At the HISS level, a complex of the Li interstitial and a Sr substitutional on Hf (Li_i–Sr_Hf) in monoclinic HfO2 (total magnetic moment 1 μB for q = 0 and 0 μB for q = -1, metastable configuration at q = -1) (remark: one charge is never the lowest (negative U); the host also self-traps holes; such values missed their lab check) shows an E_abs for hole photoemission to the valence band from q = 0 (vertical) of 3.21 eV.